First-principles data

At the PET-OMat-S (machine-learned potential) level, Cu₂Ag₂Pt₃ [C2/m, No. 12] shows a bulk modulus of 159 GPa.

At the DD-RSH-CAM level, CB4Cl6O [R3m] (at 1 GPa) shows a computed smallest direct gap of 7.266 eV.

At the TASK level, carbon diselenide [Pbcn, No. 60] (remark: doubtful) shows a hole mass (harmonic mean over directions) of 1.206 m_e.

At the DFT-HSE06 level, Ag₅ScAs [P4/mmm, No. 123] shows an elastic constant C33 of 97.97 GPa, an elastic constant C44 of 21.83 GPa, a Poisson's ratio (Hill average) of 0.383, a longitudinal speed of sound in a polycrystal of 3.616 km/s, a transverse speed of sound in a polycrystal of 1.576 km/s and an elastic Debye temperature of 196.3 K.

According to vdW-DF, ordered Ba₀.₅Ca₀.₅Se₀.₅Te₀.₅ [Cm, No. 8] (remark: doubtful: it includes the strain energy of another functional's geometry) has an energy relative to the R3m order of 10.01 meV/atom.

According to DFT-r2SCAN, ZnCu₂GeTe₄ [C2, No. 5] has an energy relative to the I-42m order of -2.963 meV/atom.

At the SevenNet-l3i5 (machine-learned potential) level, Ni₃Pt₂Fe₃ [P-4m2, No. 115] shows a lowest optical phonon at the zone centre (negative if imaginary) of 38.98 cm⁻¹.

According to vdW-DF-C09, dimagnesium silicide [Pnma, No. 62] ([001] axis strained uniaxially by -0.8%) has a density of states within about 0.4 eV of the Fermi level of 0.211 states/eV per atom.